{"formula": "monoclinic NaCu2H2Se2O10", "sg": "C2/m", "case": "neutral hydrogen vacancy defect (Vac(H)), 34-atom simulation cell", "xc": "mBJ", "total spin moment m_s of the cell [Bohr magnetons]": 3, "maximum spin magnetic moment on a single atom [Bohr magnetons]": 0.873}
{"formula": "trigonal Sn3PtS8", "sg": "P-3m1", "xc": "r2SCAN+D3(BJ)-ATM+SOC", "formation energy [eV atom⁻¹]": -0.58}